First-principles data

Within DFT-PBEsol, TaNbCo6 (P-6m2) (+2.4% biaxial strain in the (0001) plane) is found to have a DOS near E_F (about ±0.2 eV) of 1.021 states/eV per atom, an E(ε) − E(0) of 21.00 meV atom⁻¹ and a half-trace of the in-plane stress tensor (compression negative) of 11.48 GPa.
Within optB86b-vdW, Cd1 Cu1 O2 (#160) (uniaxial strain ∥ [0001]: +1%) is found to have a DOS near E_F (about ±0.2 eV) of 0.783 states/eV per atom, a Fermi velocity averaged over the Fermi surface of 1.961 10⁵ m/s, a largest single-site spin moment (m_max) of 0.000 μ_B, an E(ε) − E(0) of 0.326 meV atom⁻¹ and a uniaxial tensile stress (negative in compression) of 1.017 GPa.
Mn1 Ni3 Pt2 (#123) was studied in DFT-PBEsol (remark: doubtful), where its DOS near E_F (about ±0.2 eV) equals 1.316 states/eV per atom.
dyscrasite (Ag3Sb) (#25) (uniaxial strain ∥ [001]: -2%) was studied in DFT-r2SCAN, where its DOS near E_F (about ±0.2 eV) equals 0.282 states/eV per atom, its Fermi velocity averaged over the Fermi surface equals 9.444 10⁵ m/s, its E(ε) − E(0) equals 1.133 meV atom⁻¹ and its uniaxial tensile stress (negative in compression) equals -0.855 GPa.
Within rSCAN, MnPd2Sb (Fm-3m) (on the lattice of MnCo2Sb) is found to have a DOS near E_F (about ±0.2 eV) of 0.349 states/eV per atom, a Fermi velocity averaged over the Fermi surface of 6.677 10⁵ m/s, a degree of spin polarisation around E_F of -13.03 % and a largest single-site spin moment (m_max) of 3.827 μ_B.
Fe2 Mo2 Nb1 Sc1 (#44) (uniaxial strain ∥ [010]: +0.5%) was studied in DFT-PBE, where its DOS near E_F (about ±0.2 eV) equals 1.036 states/eV per atom, its E(ε) − E(0) equals 0.233 meV atom⁻¹ and its uniaxial tensile stress (negative in compression) equals 1.183 GPa.
Mo1 Ti1 (#221) was studied in DFT-PBE, where its DOS near E_F (about ±0.2 eV) equals 1.776 states/eV per atom, its Fermi velocity averaged over the Fermi surface equals 4.095 10⁵ m/s and its energy difference ΔE with respect to the Pmm2 phase equals 53.75 meV atom⁻¹.
Pb2 Re1 Si2 Ta1 (#12) was studied in WC, where its DOS near E_F (about ±0.2 eV) equals 0.353 states/eV per atom.
An atomically thin sheet of Br1 P1 Pb1 Zr1 was studied in DFT (LDA), where its DOS near E_F (about ±0.2 eV) equals 0.399 states/eV per atom.
Within DFT-PBE, Cd1 Se1 Sn1 Te1 (#1) (in the SnGeTeSe lattice) is found to have a DOS near E_F (about ±0.2 eV) of 0.215 states/eV per atom.
Within DFT-PBEsol, La1 Ni2 P2 (#139) (under +3.6% shear between [110] and [001]) is found to have a DOS near E_F (about ±0.2 eV) of 0.392 states/eV per atom.
1T-PtSe2 (#164) ((0001) plane strained biaxially by -3%) was studied in DFT-r2SCAN, where its DOS near E_F (about ±0.2 eV) equals 0.179 states/eV per atom.
Within DFT-r2SCAN, Mn1 S3 Sn1 (#146) is found to have a DOS near E_F (about ±0.2 eV) of 0.462 states/eV per atom, a degree of spin polarisation around E_F of 34.15 % and a largest single-site spin moment (m_max) of 4.256 μ_B.
Within WC, C1 Ta1 (#225) (in the PaC lattice) is found to have a DOS near E_F (about ±0.2 eV) of 0.505 states/eV per atom and a Fermi velocity averaged over the Fermi surface of 6.763 10⁵ m/s.
Hf1 Nb1 S1 Te3 (#156) (in the NbReSTe3 lattice) was studied in rev-vdW-DF2, where its DOS near E_F (about ±0.2 eV) equals 0.969 states/eV per atom.
Pd1 Pt1 Te2 (#164) (pressurized to 2 GPa) was studied in DFT-PBEsol, where its DOS near E_F (about ±0.2 eV) equals 0.519 states/eV per atom.
Ca1 O2 Os1 Se1 (#123) (pressurized to 12 GPa) was studied in DFT (LDA) (remark: doubtful), where its DOS near E_F (about ±0.2 eV) equals 0.395 states/eV per atom.
rutile VO2 was studied in DFT-r2SCAN, where its DOS near E_F (about ±0.2 eV) equals 0.451 states/eV per atom, its degree of spin polarisation around E_F equals 100 %, its G_H equals 122.8 GPa, its aggregate Young's modulus Y (VRH) equals 315.5 GPa, its largest single-site spin moment (m_max) equals 0.888 μ_B and its energy difference ΔE with respect to the I4/mmm phase equals -100.4 meV atom⁻¹.
Au2 Cu1 Mn3 Sn2 (#38) was studied in DFT-PBE, where its DOS near E_F (about ±0.2 eV) equals 0.743 states/eV per atom, its degree of spin polarisation around E_F equals -38.28 % and its largest single-site spin moment (m_max) equals 3.366 μ_B.
Ga2 Mn1 Pt4 Re1 (#166) (pressurized to 1.5 GPa) was studied in DFT-PBEsol (remark: doubtful), where its DOS near E_F (about ±0.2 eV) equals 0.838 states/eV per atom.
Within WC, ordered Si0.5Sn0.5 (#225) is found to have a DOS near E_F (about ±0.2 eV) of 0.526 states/eV per atom, a Fermi velocity averaged over the Fermi surface of 12.88 10⁵ m/s and an energy difference ΔE with respect to the P3m1 phase of 152.9 meV atom⁻¹.
Within rSCAN, TiMoSe3Te (P3m1) (on the lattice of WMoSe3Te) is found to have a DOS near E_F (about ±0.2 eV) of 0.349 states/eV per atom.
Within DFT-PBEsol, YbScSi2 (Amm2) (remark: doubtful: the average over energy may be far from the value at the Fermi level itself, and can even change the other way) is found to have a DOS near E_F (about ±0.2 eV) of 1.180 states/eV per atom and a Fermi velocity averaged over the Fermi surface of 1.881 10⁵ m/s.
theta-Al2Cu (#140) (pressurized to 6 GPa) was studied in DFT-PBEsol, where its DOS near E_F (about ±0.2 eV) equals 0.325 states/eV per atom, its directionally averaged bare plasma frequency equals 8.760 eV, its ω_p (basal plane) equals 8.577 eV, its c-axis unscreened plasma energy equals 9.115 eV, its (ρλ)_avg over directions equals 7.529 10⁻¹⁶ Ω m² and its in-plane ρλ product equals 8.029 10⁻¹⁶ Ω m².
Ga1 Ge1 La1 (#109) was studied in r2SCAN+SOC, where its DOS near E_F (about ±0.2 eV) equals 0.318 states/eV per atom.
VWSe4 (P-6m2) (on the lattice of TaWSe4) was studied in PBE+D3(BJ), where its DOS near E_F (about ±0.2 eV) equals 0.254 states/eV per atom, its degree of spin polarisation around E_F equals -45.36 % and its largest single-site spin moment (m_max) equals 0.887 μ_B.
Within DFT-PBEsol, B4 Nb1 Ti3 (#6) is found to have a DOS near E_F (about ±0.2 eV) of 0.468 states/eV per atom.
Within DFT (LDA), In3 S1 Te2 (#139) is found to have a DOS near E_F (about ±0.2 eV) of 0.449 states/eV per atom.
Within PBE+D3, B4N3As (Imm2) (on the lattice of B4N3P) is found to have a DOS near E_F (about ±0.2 eV) of 0.050 states/eV per atom.
ordered Hf0.5Zr0.5N (#12) (under +3.6% shear between [100] and [010]) was studied in r2SCAN+rVV10, where its DOS near E_F (about ±0.2 eV) equals 0.232 states/eV per atom.
A sheet of SnSiTe was studied in WC, where its DOS near E_F (about ±0.2 eV) equals 0.429 states/eV per atom.
MnCo (Pm-3m) (-1.5% biaxial strain in the (111) plane) was studied in SCAN, where its DOS near E_F (about ±0.2 eV) equals 0.751 states/eV per atom, its Fermi velocity averaged over the Fermi surface equals 3.535 10⁵ m/s, its degree of spin polarisation around E_F equals 76.31 %, its largest single-site spin moment (m_max) equals 3.017 μ_B, its E(ε) − E(0) equals 6.116 meV atom⁻¹ and its half-trace of the in-plane stress tensor (compression negative) equals -6.330 GPa.